Calculated properties

compound, system, theory, remark, result
bare Ta(110) surface, "reaction AlMe2(OiPr) → AlMe(OiPr)* + Me* (dissociative adsorption), 1.23 nm² cell", rev-vdW-DF2//r²SCAN+rVV10, not checked against measurements, "adsorption energy before reaction (negative if bound) -2.52 eV; energy of the product relative to the separated reactants -3.11 eV; reaction energy at the most stable site found, from separated reactants to product -3.18 eV"
(100) silicon with a 2×1 dimer reconstruction and every dimer atom singly F-terminated, "etch step (*Si)2(*SiF)SiF + CF2(g) → (*Si)(*SiF)SiF-CF2-*Si (CF2 inserting into the Si-Si back bond), 1.18 nm² cell", HSE06-D3(BJ)//r²SCAN+rVV10 with a ωB97M-V cluster correction, not checked against measurements, reactant adsorption energy (negative if bound) -0.25 eV; E(product) − E(separated reactants) -1.60 eV
"GaN(10-10) with NH2 and H coadsorbed on all surface Ga and N sites, respectively (one per site)", "reaction N-H* + AlMe3 → N-AlMe2* + CH4 (first ligand exchange), 0.99 nm² cell", RPBE//r²SCAN+rVV10, not checked against measurements, "reactant adsorption energy (negative if bound) -0.25 eV; reaction energy from separated reactants to separated products -1.33 eV; net energy change from isolated reactants to isolated products at the most favorable site examined -1.36 eV; reaction energy ΔE from non-interacting reactants to adsorbed products, desorption not included -1.14 eV; energy required to desorb the gaseous product -0.19 eV"
otherwise hydrogen-terminated 4H-SiC(11-20) surface, "reaction Si2H6(g) → SiH3* + SiH3* (dissociative adsorption; SiH3 goes to the Si atom and SiH3 to the C atom) at two bonded surface atoms (bare Si and bare C), 1.07 nm² cell", HSE06-D3(BJ)//r²SCAN+rVV10, not checked against measurements, reactant adsorption energy (negative if bound) -0.85 eV; energy of reaction from isolated reactants to product -2.83 eV
clean (111)A surface of InP with 2×2 reconstruction, "reaction Ga(C2H5)3(g) → Ga(C2H5)2* + C2H5* (dissociative adsorption; Ga(C2H5)2 goes to the P atom and C2H5 to the In atom) at two bonded surface atoms (bare In and bare P), 1.80 nm² cell", r²SCAN+rVV10, not checked against measurements, adsorption energy before reaction (negative if bound) -1.01 eV; energy of the product relative to the separated reactants -1.63 eV
α-quartz SiO2(10-10) with 7.6 vicinal silanol groups per nm², "reaction O-H* + SiH3(NiPr2) → O-SiH3* + HNiPr2 (first ligand exchange), 1.31 nm² cell", ωB97M-V//r²SCAN+rVV10, not checked against measurements, "adsorption energy before reaction (negative if bound) -0.76 eV; reaction energy from separated reactants to separated products -0.67 eV; product-complex energy relative to the separated reactants (products adsorbed, not yet desorbed) -1.06 eV; ΔE_des of the gaseous product 0.39 eV"
clean InN(11-20), "reaction GaCl3(g) → GaCl2* + Cl* (dissociative adsorption; GaCl2 goes to the In atom and Cl to the N atom) at two bonded surface atoms (bare In and bare N), 1.40 nm² cell", RPBE//r²SCAN+rVV10, not checked against measurements, adsorption energy before reaction (negative if bound) -2.02 eV
"2×1-reconstructed diamond(001) surface, otherwise fully H-terminated", "reaction C2H4(g) → C2H4* (addition to dangling bonds; one C atom bonds to each site) at the two atoms of one dimer (bare C and bare C), 1.01 nm² cell", rev-vdW-DF2//r²SCAN+rVV10, not checked against measurements, adsorption energy before reaction (negative if bound) -0.19 eV; energy of the product relative to the separated reactants -3.00 eV
H-terminated Ge(111) with one H per top-layer Ge atom, "etch step (*Ge)GeCl3 + Cl(g) → *Ge• + GeCl4(g) (Cl• breaking the last Ge-Ge back bond; once the site has reacted with 2 HCl), 1.25 nm² cell", rev-vdW-DF2//r²SCAN+rVV10, not checked against measurements; without the halogen atom's spin-orbit coupling, adsorption energy before reaction (negative if bound) -0.45 eV
pristine AlN(10-10) surface, "reaction SiH3(NiPr2) → SiH3* + NiPr2* (dissociative adsorption), 0.93 nm² cell", RPBE//r²SCAN+rVV10, not checked against measurements, "adsorption energy before reaction (negative if bound) 0.23 eV; energy of the product relative to the separated reactants -0.37 eV; reaction energy at the most stable site found, from separated reactants to product -1.10 eV"
pristine InAs(110) surface, "reaction ZnEt2 → ZnEt* + Et* (dissociative adsorption), 1.57 nm² cell", RPBE//r²SCAN+rVV10, not checked against measurements, "adsorption energy before reaction (negative if bound) 0.42 eV; energy of the product relative to the separated reactants -0.10 eV; reaction energy at the most stable site found, from separated reactants to product -0.13 eV"
"bare cubic TaN(100), distorted", "reaction MoO2Cl2 → MoO2Cl* + Cl* (dissociative adsorption), 1.54 nm² cell", rev-vdW-DF2//r²SCAN+rVV10, not checked against measurements; its electronic state is in doubt; other bonds change too; the ideal slab's distortion is peculiar to this cell, adsorption energy before reaction (negative if bound) -5.82 eV; energy of the product relative to the separated reactants -4.90 eV
β-Si3N4(0001) surface with 6.0 NH2/nm² and 6.0 NH/nm², "reaction N-H* + AlH3(NMe3) → N-AlH2(NMe3)* + H2 (first ligand exchange), 1.50 nm² cell", HSE06-D3(BJ)//r²SCAN+rVV10 with a ωB97M-V cluster correction, not checked against measurements, "reactant adsorption energy (negative if bound) -0.88 eV; reaction energy from separated reactants to separated products -1.14 eV; reaction energy ΔE from non-interacting reactants to adsorbed products, desorption not included -1.20 eV; energy required to desorb the gaseous product 0.06 eV"
clean GaAs(001)-c(4×4)β, "reaction GeH4(g) → GeH3* + H* (dissociative adsorption) at the two atoms of one dimer (bare As and bare As), the dimer is the middle one of its block, 1.28 nm² cell", r²SCAN+rVV10, not checked against measurements, adsorption energy before reaction (negative if bound) -0.25 eV
hydroxylated monoclinic ZrO2(001) surface with a bridging OH density of 7.5 nm⁻², "reaction O-H* + AlCl3 → O-AlCl2* + HCl (first ligand exchange), 1.07 nm² cell", ωB97M-V//r²SCAN+rVV10, not checked against measurements, "adsorption energy before reaction (negative if bound) -2.92 eV; reaction energy from separated reactants to separated products -2.02 eV; reaction energy for the lowest-energy site found, between separated reactants and separated products -2.51 eV; product-complex energy relative to the separated reactants (products adsorbed, not yet desorbed) -2.50 eV; ΔE_des of the gaseous product 0.48 eV"
clean AlSb(110), "reaction AsH3(g) → AsH2* + H* (dissociative adsorption; AsH2 goes to the Al atom and H to the Sb atom) at two bonded surface atoms (bare Al and bare Sb), 1.61 nm² cell", r²SCAN+rVV10, not checked against measurements, "adsorption energy before reaction (negative if bound) -0.79 eV; energy of the product relative to the separated reactants -0.35 eV; reaction energy at the most stable site found, from separated reactants to product -0.77 eV"
"hydroxylated wurtzite-structure ZnO(10-10) slab with 3.0 on-top OH, 3.0 bridging OH and 3.0 H2O per nm²", "reaction O-H* + Sn(NMe2)4 → O-Sn(NMe2)3* + HNMe2 (first ligand exchange), 1.34 nm² cell", RPBE//r²SCAN+rVV10, not checked against measurements, "adsorption energy before reaction (negative if bound) 1.11 eV; reaction energy from separated reactants to separated products 0.26 eV; reaction energy for the lowest-energy site found, between separated reactants and separated products 0.25 eV; product-complex energy relative to the separated reactants (products adsorbed, not yet desorbed) 0.93 eV; ΔE_des of the gaseous product -0.68 eV"
"hydroxylated monoclinic HfO2(001), with 7.6 bridging OH per nm²", "reaction O-Zr(C5H5)(NMe2)2* + H2O → O-Zr(C5H5)(NMe2)(OH)* + HNMe2 (co-reactant's ligand exchange; following O-H* + ZrCp(NMe2)3 → O-Zr(C5H5)(NMe2)2* + HNMe2; the grafted Zr is bonded to two O and one OH of the surface), 1.06 nm² cell", HSE06-D3(BJ)//r²SCAN+rVV10, not checked against measurements, "reactant adsorption energy (negative if bound) -0.86 eV; reaction energy from separated reactants to separated products -0.37 eV; net energy change from isolated reactants to isolated products at the most favorable site examined -1.21 eV; reaction energy ΔE from non-interacting reactants to adsorbed products, desorption not included -1.19 eV; energy required to desorb the gaseous product 0.81 eV"
pristine MgO(100) surface, "ligand transfer O* + BF3 → O-BF2* + F*, which hands F to a top Mg atom (originally bonded to 5 O), 1.41 nm² cell", RPBE//r²SCAN+rVV10, not checked against measurements, adsorption energy before reaction (negative if bound) -1.24 eV; E(product) − E(separated reactants) 0.42 eV
bare amorphous Al2O3, "etch step *AlCl + HCl(g) → *AlCl-Cl + H (on 1 Cl) (HCl splitting its H-Cl bond; once the site has reacted with 1 HCl), at a site with one Al that starts bonded to O at 1.71, O at 1.79, O at 1.82 and Cl at 2.11 Å, 1.11 nm² cell", RPBE//r²SCAN+rVV10, not checked against measurements; one patch of a glass that a learned potential made, reactant adsorption energy (negative if bound) -0.14 eV
fluorinated β-Ga2O3(010) with 11.6×10¹⁴ F/cm², "ligand transfer F* + AlCl(CH3)2 → CH3* + AlFCl(CH3), which hands CH3 to a top Ga atom (originally bonded to 3 F and 2 O; already with 2 CH3 in place of as many F; already 2.8 Å from its original site), 1.37 nm² cell", RPBE//r²SCAN+rVV10, "not checked against measurements; the surface is metastable, as it has a lower form", adsorption energy before reaction (negative if bound) -0.05 eV
pristine TiN(100) surface, "reaction Ta(NtBu)(NEt2)3 → Ta(NtBu)(NEt2)2* + NEt2* (dissociative adsorption), 1.16 nm² cell", RPBE//r²SCAN+rVV10, not checked against measurements, "adsorption energy before reaction (negative if bound) 2.45 eV; energy of the product relative to the separated reactants 2.78 eV; reaction energy at the most stable site found, from separated reactants to product 1.93 eV"
(100)-oriented Si0.5Ge0.5 with a 2×1 surface whose dimer atoms each carry one H, "etch step H2O2(g) → H2O (near the surface, with no covalent bond to it) + O (on a further Ge and its neighbour Si), with the surface's Ge-Si parted (the first reaction of H2O2 near the Si-Si back bond of (*GeH)(*Si)2SiH), near the site: one Si that starts bonded to Si at 2.35, Ge at 2.38, Ge at 2.40 and Ge at 2.41 Å, 1.22 nm² cell", HSE06-D3(BJ)//r²SCAN+rVV10, not checked against measurements; one random arrangement of the alloy, reactant adsorption energy (negative if bound) -0.27 eV; E(product) − E(separated reactants) -1.80 eV